DFT results

Q: What does PET-OMAD-S (machine-learned potential) give for MgCd₂ZnSSe₃ (Pm)?
A: The volume is 25.2 Å3/atom.

Task: estimate the optB88-vdW result for InSe (indium monoselenide) (Pnnm).
Answer: volume 27.6 Å3/atom

Task: estimate the DFT-HSE06 result for Be₂SnGeBi₂As₂ (C2) (remark: doubtful).
Answer: calculated smallest direct gap 0.355 eV

Task: estimate the PBE0 result for In₃Al₂P₃As₂ (R3m) (under 3 GPa).
Answer: calculated band gap 2.26 eV

Q: What does rMS-RPBEl give for Hg5SSe4 (R3m)?
A: The volume is 29.5 Å3/atom.

Task: estimate the DFT-HSE06 result for La₂YO₃ (P3̄m1).
Answer: volume 15.8 Å3/atom

Q: What does SevenNet-0+D3(BJ) (machine-learned potential) give for BeMn₃S₄ (Cm) (remark: doubtful)?
A: The Debye temperature derived from elastic moduli is 208.1 K.

Task: estimate the DFT-r2SCAN result for AuAlS₂ (I4̄2d).
Answer: volume 20.8 Å3/atom

Q: What does AM05 give for K₂HfCl₄Br₂ (I4/m) (remark: doubtful)?
A: The mh* (harmonic average over directions) is 2.168 m0.

Q: What does DFT-r2SCAN give for Sc₂RuPt (P4/mmm) (+2% biaxial strain parallel to (100)) (remark: doubtful)?
A: The density of states within about 0.2 eV of the Fermi energy is 0.217 states/eV per atom and the avg. Fermi velocity vF is 5.610 10⁵ m/s.

Task: estimate the DFT-PBEsol result for Ta₄AuC₂S (P6̄m2).
Answer: density of states within about 0.2 eV of the Fermi energy 0.333 states/eV per atom, modulus of rigidity (Hill average) 109.8 GPa, Hill-averaged Young's modulus 285.2 GPa, elastic modulus C11 371.7 GPa, elastic modulus C12 114.5 GPa and elastic modulus C13 203.1 GPa

Q: What does DFT-HSE06 give for Sr₃VPO₈ (R3m)?
A: The volume is 13.5 Å3/atom.